DFT results

Compound, Case, Functional, Remark, Reaction energy with each species adsorbed separately [eV]
reaction Me-amd* → CH3NC(CH3)NCH2* + H* on Al-terminated NiAl(100), "Me-amd: N,N'-dimethylacetamidinate", rev-vdW-DF2, not checked against measurements, -0.22